## amorphous In-Zn oxide (In:Zn = 1:3), O atom (bonded to 4 Zn; 3.17 Å from the defect) at interstitial H (charge -1; as H on metal; nearest metals Zn at 1.7 Å, Zn at 1.8 Å, Zn at 2.4 Å, Zn at 3.0 Å and Zn at 3.3 Å)
HSE06 on r²SCAN geometries results
remark: such values missed their lab check; a learned potential made the glass; it may ionize in a larger cell; usually not the lowest form at this charge; the sign means little, as η is near 1
quadrupole coupling C_Q of ¹⁷O: -2.25 MHz

## reaction SiCl4* → SiCl3* + Cl* on Ni-terminated δ-Ni2Si(100) (axes b < a < c) precovered with 7.6 O per nm², 1.05 nm² surface supercell
harmonic transition-state theory on optB88-vdW//rev-vdW-DF2 results
remark: the same calculation in rev-vdW-DF2 missed its lab check on clean surfaces' barriers; the surface itself rearranges; the layer rearranges into a lower form than its reference; the layer has a lower arrangement that the search missed; counts from the reactant's rearranged layer; may include a further rebuilding of the surface
log10 of the forward rate constant in s⁻¹ (200 °C): 4.6
log10 of the forward rate constant in s⁻¹ (300 °C): 5.9
log10 of the forward rate constant in s⁻¹ (400 °C): 6.9

## non-crystalline In-Ga oxide of metal composition In:Ga = 2:1, In atom (neighbours O at 2.14, 2.15, 2.15, 2.32 and 2.55 Å; H at 1.74 Å; nearest metal Ga at 3.24 Å; 1.74 Å from the defect) at interstitial H (charge -1; as H on metal; nearest metals In at 1.7 Å, In at 2.7 Å, In at 2.9 Å, In at 3.3 Å and In at 3.4 Å)
r²SCAN ΔSCF results
remark: not checked against measurements; a learned potential made the glass; usually not the lowest form at this charge; includes a lasting rearrangement of the glass; without the cell's charged background, about 0.2 eV higher per unit of positive charge
core-level In 3d binding-energy shift (relative to its element's mean in the defect-free film): -0.23 eV

## Si(100) 2×1 with each dimer OH-capped on one atom and H-capped on the other, the OH-capped atoms all on the same side of the row, etch step (*Si)2(*SiH)Si(OH) + HBr(g) → (*Si)2SiBr(OH) + *SiH2 (HBr breaking the Si-Si dimer bond), surface unit cell of 1.18 nm²
HSE06-D3(BJ)//r²SCAN+rVV10 results
remark: not checked against measurements; the surface is metastable, as it has a lower form
reaction energy (from the separated reactants to the product): -1.04 eV

## NH2 on unpassivated, bare Au(111), molecularly adsorbed at 0.86 per nm²
rev-vdW-DF2 results
remark: the same calculation in r2SCAN+rVV10 missed its lab check; the real surface's reconstruction is left out
adsorption energy (negative if bound): -1.85 eV

## O vacancy with 2 added H atoms near the amorphous HfO2/amorphous InGa3Zn2O8 interface, 1.4 angstroms inside the InGa3Zn2O8 (amorphous) from interface 1
HSE06 results
remark: one site in one model; includes a wider rearrangement of the stack; a lower structure may be missing; the passivant doesn't stay bonded at the defect; not checked against measurements
passivation reaction energy (negative if exothermic) exchanging atoms with H2 molecules (Fermi level at mid-gap of amorphous InGa3Zn2O8): -3.66 eV

## (110)-oriented CuCl surface, ligand transfer Cl* + Hhfac → hfac* + HCl, which hands hfac to a top Cu atom (originally bonded to 3 Cl), surface unit cell of 1.60 nm²
HSE06-D3(BJ)//r²SCAN+rVV10 results
remark: r2SCAN+rVV10 missed its lab check on barriers; a lower path may exist; no saddle was found; the product has a lower form; the whole slab distorted, so it may not be the real surface
activation barrier (from the adsorbed state): 2.19 eV
overall barrier (largest rise from any state to a later one, desorption included): 2.19 eV

## otherwise clean InN(10-10), reaction Ga(C2H5)3(g) + NH2* → NH(Ga(C2H5)2)* + C2H6(g) (exchange with a surface group; the two bonds swap partners) at a surface In atom, a neighbouring N bears H, 1.61 nm² cell
r²SCAN+rVV10 results
remark: other bonds change too; the surface rearranged as it relaxed
zero-point correction to the activation barrier (from an intermediate): -0.16 eV
zero-point correction to the transition-state energy (relative to the separated reactants): -0.15 eV
zero-point correction to the reaction energy (from the separated reactants to the separated products): -0.05 eV

## (0001) surface of β-Si3N4 with NH2 and NH coverages of 6.0 and 6.0 nm⁻², Si atom (in C2H10N3Si; bonded to H and 2 N, and to N of the surface) of the adsorbed product of the step N-SiH(NMe2)2* + N2H4 → N-SiH(NMe2)(NHNH2)* + HNMe2 (earlier: SiH(NMe2)3 binds at N-H and loses NMe2 as HNMe2), adsorption density 0.67 nm⁻²
r²SCAN on r²SCAN+rVV10 geometries results
remark: the product may have lower forms
Bader charge of Si (ground state): 2.98 e
Bader charge of Si (with the core hole, counting its charge): 2.76 e
adsorbate's gain of Bader electrons with the core hole (which overstates the charge transfer): 0.32

## In1 P1, substitutional cadmium impurity at the indium site, charge -1, atom: In with 4 P at 2.53 to 2.57 Å, 4.2 Å from the defect
HSE06 ΔSCF on r²SCAN geometries results
remark: such values missed their lab check, which had only other elements; one k-point can split like atoms by about 0.3 eV
core-level In 3d binding-energy shift (relative to the perfect crystal): -0.30 eV

## Al(CH3CH(CH2)CH3)Cl2 adsorbed on Al-terminated NiAl(100)
RPBE//rev-vdW-DF2 results
remark: the same calculation in rev-vdW-DF2 missed its lab check
adsorption energy (negative if bound): -1.59 eV
formation energy (against Al(s), CH4(g), HCl(g) and H2(g)): -0.53 eV

## interstitial Ru in amorphous SiBCN containing 8% H, charge state q = 0, arithmetic mean over cells
r2SCAN results
remark: the glass is a bond-switching model; an electronic state is unsure
Bader charge of Ru (at the transition state of migration): 0.13 e
strain energy of the glass (at the transition state of migration): 3.12 eV

## all-amorphous Al2O3-on-InGaZn4O7 stack, O vacancy with added S (charge +6; 0.9 Å into the amorphous Al2O3 from the interface; nearest its centre are S at 0.0 Å, O at 1.5 Å and O at 1.5 Å) in a stack
PBEsol on HSE06 geometries results
remark: atoms' shifts narrowly missed their lab check; one small model of the interface; includes a wider rearrangement of the stack; an unsure alignment; atoms move off their sites; the passivant doesn't stay bonded at the defect
initial-state O 1s binding-energy shift caused by the defect (one atom 3.0 Å from the defect's centre, the 2nd highest in value of 3 sorts there): 1.10 eV
initial-state O 1s binding-energy shift caused by the defect (one atom 3.0 Å from the defect's centre, the highest in value of 3 sorts there): 1.21 eV
initial-state Zn 2p binding-energy shift caused by the defect (one atom 3.0 Å from the defect's centre): 1.58 eV
initial-state Al 2p binding-energy shift caused by the defect (one atom 3.0 Å from the defect's centre, the lower in value of 2 sorts there): 1.57 eV
initial-state Al 2p binding-energy shift caused by the defect (one atom 3.0 Å from the defect's centre, the higher in value of 2 sorts there): 1.88 eV
initial-state O 1s binding-energy shift caused by the defect (one atom 3.3 Å from the defect's centre): 1.83 eV

## Ni in Fm-3m, cubic, isolated 2.94 nm thick (100) slab, conduction along [001] at 300 K, 17 atomic planes thick
RPBE on rescaled PBEsol geometries results
remark: not checked against measurements
ballistic conductance per width (Fermi level shifted by -0.2 eV): 56.3 G₀/nm
ballistic conductance per width (Fermi level shifted by -0.1 eV): 57.9 G₀/nm
ballistic conductance per width (Fermi level shifted by +0.1 eV): 59.8 G₀/nm
ballistic conductance per width (Fermi level shifted by +0.2 eV): 50.3 G₀/nm

## reactant complex of the gas-phase ligand exchange AlH(CH3CH(CH3)O)(CH3) + BH3 → AlH2(CH3CH(CH3)O) + BH2CH3, singlet state
r²SCAN-D4//ωB97X-D3(BJ) results
remark: not checked against measurements
enthalpy at 298 K relative to the separated reactants: -181.0 kJ/mol

## As2Se3 with an amorphous structure, one Ar atom
rev-vdW-DF2 on r²SCAN+rVV10 geometries results
remark: not checked against measurements; a learned potential made the glass
solution energy at the lowest site (from the free gas, negative if bound, median over 5 cells): -0.03 eV